Within r²SCAN, W on Si's site at the C core of the 90° Shockley partial in SiC [F-43m] (Burgers vector 1/6⟨112⟩, line along ⟨110⟩, glide plane (111), core structure: glide set, with the double-period reconstruction, one defect per 12.3 Å of line) is found to have a nearest-neighbour distance of W in the bulk, charge state +1 of 1.99 Å, a q_Löwdin(W), bulk, defect charge +1 of 1.16 e and a Hirshfeld-projected atomic moment of tungsten in the bulk for defect charge +1 of 0.67 Bohr magnetons.